compound & space group & system & theory & result & measured \\
\hline
PtSe2 & R-3m & - & HSE06+D3 & calculated band gap 0.91 eV & PtSe2 (1T, P-3m1): band gap = 0.62 eV (film, bilayer, scanning tunneling spectroscopy) \\
TlCu$_3$In$_6$SiTe$_{13}$ & R3 & - & r²SCAN+rVV10 & bulk modulus 29 GPa & - \\
ZnSnO2 & Pca21 & (010) surface & r²SCAN+rVV10 & ionization energy 5.64 eV & - \\
DyCo₂B₂ & I4/mmm & - & DFT-r2SCAN & volume 11.6 Å³ per atom & - \\
CuCr2Te4 & Fd-3m & - & DFT-r2SCAN & formation energy -0.40 eV per atom & - \\
Hf3Ti2Nb5O15N5 & P21 & - & DFT-HSE06 & volume 10.7 Å³ per atom & - \\
BeAl3As3Te & Pmn21 & (010) surface & DFT-r2SCAN & surface energy 0.44 J/m² & - \\
Fe$_3$Ni$_3$B$_2$ & P2$_1$ & (10$\bar{3}$) slab & DFT-r2SCAN & work function 4.86 eV & - \\
Li$_3$Mn$_3$Sn$_2$ & Cmmm & (111) slab & DFT-r2SCAN & surface energy 0.85 J/m² & - \\
NiPd$_4$O$_5$ & Ama2 & - & r²SCAN+U & calculated least direct gap 0.56 eV & - \\
CrNbO$_4$ & P2/c & - & DFT-r2SCAN & density 4.83 g/cm³; energy above competing phases 48 meV/atom; cohesive energy 6.22 eV/atom & - \\
NaCaCu$_2$H$_6$ & P4/mmm & - & phonons alone in r²SCAN, at 300 K & mean free path of electrons at 300 K in r2SCAN, with any correction for spin-orbit coupling 24.5 nm; phonon-limited resistivity at 300 K 9.22 μΩ cm & - \\
Rh$_2$H$_3$ & R$\bar{3}$c & (10$\bar{1}$4) slab & DFT-r2SCAN & work function 5.30 eV & - \\
Lu$_3$HfN$_4$ & Cmmm & - & DFT-r2SCAN & volume 12.7 Å³ per atom & - \\
NaAg$_2$Tl & Pmma & (001) slab & DFT-r2SCAN & work function 3.40 eV & - \\
LiCdBSe$_3$ & Cc & - & r²SCAN+rVV10 & formation energy -0.64 eV per atom & - \\